First-principles data

When a Hf$_{2}$ScBaN$_{4}$(0001) slab (R$\bar{3}$m) is calculated with r2SCAN meta-GGA, the workfunction is 2.83 eV.